compound  symmetry  system  measured  method  remark  result
rutile TiO2  P42/mnm  -  TiO2 (anatase, I41/amd): hole mass 0.8 m_e (298 K)  r2SCAN  -  directional harmonic mean hole mass ⟨1/m_h*⟩⁻¹ 2.481 m_e
monoclinic Al6AsSb5  Cm  -  -  PBEsol  -  directional harmonic mean hole mass ⟨1/m_h*⟩⁻¹ 0.185 m_e
monoclinic lithium hafnium oxide Li6Hf2O7  C2/c  biaxial ε_∥ = +3%, (001) plane  -  PBE  doubtful  directional harmonic mean hole mass ⟨1/m_h*⟩⁻¹ 1.496 m_e
spinel germanium(IV) nitride  -  -  -  GLLB-SC  doubtful  directional harmonic mean hole mass ⟨1/m_h*⟩⁻¹ 1.077 m_e
monoclinic ordered SnS0.25Se0.75  Pm  -  -  rev-vdW-DF2  -  directional harmonic mean hole mass ⟨1/m_h*⟩⁻¹ 0.299 m_e
CdMg3STe3  Pmm2  -  -  r²SCAN+rVV10  -  directional harmonic mean hole mass ⟨1/m_h*⟩⁻¹ 0.566 m_e
GdCl3  P63/m  +2% uniaxial strain along [0001], other dimensions held  -  PBEsol  doubtful  directional harmonic mean hole mass ⟨1/m_h*⟩⁻¹ 1.823 m_e
tetragonal barium lead zirconium oxide BaPbZr2O6  P4/mmm  biaxial ε_∥ = -1%, (001) plane  -  LAK  doubtful  directional harmonic mean hole mass ⟨1/m_h*⟩⁻¹ 1.553 m_e
cubic ordered Ge0.5Sn2.5N4  F-43m  -  -  PBEsol  doubtful  directional harmonic mean hole mass ⟨1/m_h*⟩⁻¹ 0.750 m_e
MgZn3O4  P3m1  -1.5% biaxial strain in the (10-10) plane  -  PBE  -  directional harmonic mean hole mass ⟨1/m_h*⟩⁻¹ 0.819 m_e; energy relative to the unstrained structure 3.396 meV/atom; average in-plane stress (tensile positive) -2.649 GPa
trigonal ordered Cd0.75Zn0.25Se  P3m1  under uniaxial strain of +1.5% in the [11-20] direction  -  PBEsol  -  directional harmonic mean hole mass ⟨1/m_h*⟩⁻¹ 0.171 m_e; energy relative to the unstrained structure 0.793 meV/atom; uniaxial stress (tension positive) 0.684 GPa
MgLaAlO4  I4mm  -  -  PBE  -  directional harmonic mean hole mass ⟨1/m_h*⟩⁻¹ 1.771 m_e
rhombohedral lithium scandate  R-3m  -  -  LAK  doubtful  directional harmonic mean hole mass ⟨1/m_h*⟩⁻¹ 1.574 m_e
Sc5Al3N8  R-3m  -  -  LDA  -  directional harmonic mean hole mass ⟨1/m_h*⟩⁻¹ 0.441 m_e
rhombohedral GaInSSe  R3m  under uniaxial strain of -1.5% in the [11-20] direction  -  r²SCAN+D3(BJ)  -  directional harmonic mean hole mass ⟨1/m_h*⟩⁻¹ 0.345 m_e; energy relative to the unstrained structure 1.560 meV/atom; uniaxial stress (tension positive) -1.288 GPa
Mg2SnSiN4  I-4  +2% biaxial strain in the (001) plane, other dimensions held  -  PBE+D3  -  directional harmonic mean hole mass ⟨1/m_h*⟩⁻¹ 1.048 m_e